Simulation summary

A (11-20) slab of Ru5Rh (space group P-6m2) (4.0 Å thick layer) was studied in r²SCAN, where its density of states N(E) averaged over approximately E_F ± 0.2 eV equals 1.522 states/eV per atom.